DFT results

Q: What does HSE06 on r2SCAN+rVV10 geometries give for a substrate-free HfO2 film with a thickness of 6 cation layers, cut parallel to the (100) plane of the polar Pca21 crystal (biaxially strained by -1.5%, bare surfaces, polar axis [001]) (remark: not checked against measurements; the k-mesh can miss a band edge)?
A: The bulk-referenced electron affinity (average of the two surfaces) is 2.75 eV.

Task: estimate the one-shot HSE06 on r2SCAN+rVV10 orbitals and geometries result for a freestanding (010)-oriented nonpolar Pbcn Hf0.5Zr0.5O2 thin film with a thickness of 4 cation layers (pristine surface, alternating planes of hafnium and zirconium, indexed using lattice parameters 4.9, 5.7 and 5.2 Å) (remark: not checked against measurements; the k-mesh can miss a band edge).
Answer: electron affinity χ referenced to the bulk CBM on the side with the higher vacuum level 2.32 eV and bulk-referenced electron affinity (lower-vacuum-level side) 2.16 eV

Task: estimate the HSE06 on r2SCAN+rVV10 geometries result for a freestanding ZrO2 membrane with (111) faces and 2 cation layers, derived from the cubic Fm-3m polymorph (both faces clean, not allowed to lower its symmetry) (remark: not checked against measurements; keeps its phase only while its symmetry is held; the k-mesh can miss a band edge).
Answer: bulk-referenced electron affinity (average of the two surfaces) 2.72 eV

Q: What does one-shot HSE06 on r2SCAN+rVV10 orbitals and geometries give for a freestanding (110)-oriented film of rocksalt ZnO (Fm-3m, 12 cation layers thick) (clean surface) (remark: not checked against measurements; the k-mesh can miss a band edge)?
A: The bulk-referenced electron affinity (average of the two surfaces) is 3.89 eV.

Q: What does r2SCAN+rVV10 give for a free-standing (101) film of 5 cation layers cut from rutile (P42/mnm) TiO2 (bare) (remark: not checked against measurements; the k-mesh can miss a band edge)?
A: The bulk-referenced electron affinity (average of the two surfaces) is 4.59 eV.

Q: What does r2SCAN+rVV10 give for a (0001) slab in vacuum with 4 cation layers cleaved from bulk wurtzite AlN (space group P6_3mc) (2×2 supercell, 3 OH⁻ adsorbed on the positive surface and as many H⁺ on the negative surface per 33 Å² cell) (remark: not checked against measurements; sensitive to the arrangement of H; the k-mesh can miss a band edge)?
A: The Eea relative to the bulk conduction-band edge (positively polarised face) is 0.83 eV and the electron affinity from the bulk CBM at the negative polar surface is -0.41 eV.

Task: estimate the one-shot HSE06 on r2SCAN+rVV10 orbitals and geometries result for a freestanding (01-12)-oriented α-Al2O3 (corundum structure, R-3c) film 8 cation layers thick (indexed with a = 4.8 Å, b = 4.8 Å, c = 13.0 Å, coverage of 1 NH3 per 24 Å² on each surface) (remark: not checked against measurements; sensitive to the arrangement of H; the k-mesh can miss a band edge).
Answer: bulk-referenced electron affinity (average of the two surfaces) -2.58 eV

Task: estimate the r2SCAN+rVV10 result for a (10-10) slab in vacuum with 3 cation layers cleaved from bulk wurtzite GaN (space group P6_3mc) (clean surface) (remark: not checked against measurements; the k-mesh can miss a band edge).
Answer: bulk-referenced electron affinity (average of the two surfaces) 3.84 eV